Calculated properties

When GaSe (C2/m) is calculated with r2SCAN+rVV10, the gallium electric field gradient (Vzz) is -9.00 ×10²¹ V/m², the asymmetry parameter of the electric field gradient at Ga is 0.24, the magnitude of e²qQ/h at the Ga site is 37.2 MHz, the highest nuclear quadrupole resonance frequency of gallium is 18.8 MHz, the selenium electric field gradient (Vzz) is -7.85 ×10²¹ V/m² and the asymmetry parameter of the electric field gradient at Se is 0.19. We ran DFT-r2SCAN on Sr2CaTi3O9 (P4/mmm) and found that its Ti 3d orbital occupancy per atom is 2.0, its band center ε_3d − E_VBM of occupied Ti states is -3.49 eV, its O 2p orbital occupancy per atom is 5.1 and its band center ε_2p − E_VBM of occupied O states is -2.37 eV. When La2Sc3Pt4 (P21/c) is calculated with DFT-r2SCAN, the resistivity × MFP, worst axis is 42.0 ×10⁻¹⁶ Ω m². We ran DFT-r2SCAN on the Mössbauer hyperfine parameters of 119Sn in Sr2Ag4ZnSn3 (P-4m2) and found that its average Mössbauer isomer shift (IS) referenced to CaSnO3 or SnO2 is 1.95 mm/s. When Rb3TlCe3S8 (R-3m) is calculated with r2SCAN+rVV10, the Ce-site μ_spin magnitude (incl. SOC) is 0.65 Bohr magnetons and the net spin moment μS from a spin-orbit calculation is 1.84 μB per formula unit. When C9H9Cl3 (P-1) is calculated with r2SCAN+rVV10, the electron effective mass mn* (density of states) is 3.6 m_e, the effective density of states for electrons at T = 300 K is 1.7e+20 cm^-3, the ΔE to next CB is 0.04 eV, the effective hole mass is 7.4 m_e, the mdh* is 9.2 m_e and the effective density of states at the valence band edge at 300 K is 7e+20 cm^-3. We ran DFT-r2SCAN on Rh2TaIn (I4/mmm) and found that its CIE L* is 78, its CIELAB red-green coordinate a* is -3, its b* is -2 and its chroma C* is 3. When Gd3GaN (Pm-3m) is calculated with DFT-r2SCAN, the E_f is -1.01 eV/atom. When cubic Mn3B7O13Cl boracite is calculated with DFT-HSE06, the calculated VBM–CBM gap is 5.37 eV. We ran DFT-r2SCAN on Ni3Cu2Ga2 (C2/m) (remark: metallic, and in good metals electrons carry most of the heat) and found that its B/G ratio is 3.27, its longitudinal elastic wave velocity (vl) is 5.12 km s⁻¹, its S-wave velocity VS is 2.38 km s⁻¹, its mean sound velocity vm is 2.69 km s⁻¹, its Debye temperature (ΘD) is 352 K and its minimum lattice thermal conductivity is 1.1 W/m-K. We ran DFT-r2SCAN on Yb2Tl (Pnma) and found that its Yb 5d partial density of states at the Fermi level per eV per Yb atom is 0.54, its Yb 4f partial density of states at the Fermi level per eV per Yb atom is 1.18, its Tl 6s partial density of states at the Fermi level per eV per Tl atom is 0.009 and its Tl 6p partial density of states at the Fermi level per eV per Tl atom is 0.77. We ran DFT-HSE06 on Li2YNpCl8 (P2/m) and found that its calculated VBM–CBM gap is 3.17 eV. We ran r2SCAN+rVV10 on La4Ag5Sb7 (I-42m) and found that its imaginary part of the interband dielectric function at 0.5 eV is 17, its imaginary part of the interband dielectric function at 0.75 eV is 13, its imaginary part of the interband dielectric function at 1 eV is 16, its imaginary part of the interband dielectric function at 1.25 eV is 14, its imaginary part of the interband dielectric function at 1.5 eV is 17 and its imaginary part of the interband dielectric function at 2 eV is 15. When LaEuRu4Si4 (P4/mmm) is calculated with DFT-r2SCAN, the imaginary part of the interband dielectric function at 3 eV is 11 and the imaginary part of the interband dielectric function at 5 eV is 9.6. When Sc2Fe3Sn (P6_3/mmc) is calculated with DFT-r2SCAN, the unscreened Drude plasma frequency ħω_p is 1.39 eV, the energy of the lowest-lying plasmon is 16.16 eV, the negative of the ratio of the real to the imaginary part of the permittivity at 633 nm is 0.13, the percentage of solar radiation absorbed by an opaque slab is 42 %, the T_vis of a 10 nm film is 24 % and the width of the hyperbolic frequency range is 0.00 eV. When TiFe3Rh4 (P4/mmm) is calculated with DFT-r2SCAN, the crystallographic density Dx is 9.52 g/cm³.